Calculated properties

DFT (r2SCAN) gives a Ga atom (bonded to 5 O at 1.88 to 2.30 Å) in indium gallium oxide (amorphous, 1 In per 5 Ga) (defect-free, quenched sample 4) (remark: such values missed their lab check; a learned potential made the glass) a quadrupole interaction constant C_Q of the ⁷¹Ga nucleus of -22.4 MHz and a ηQ of 0.26.
DD-r2SCAN gives interstitial oxygen (O_i) in HfO4Zr (Pc) (net spin 1 μB at charge -1 and 0 μB at charge -2) (remark: one charge is never the lowest (negative U); such values missed their lab check) a vertical photoluminescence energy for electron capture at charge -1 of 2.32 eV and a vertical defect-to-conduction-band transition energy, initial charge -2 of 5.73 eV.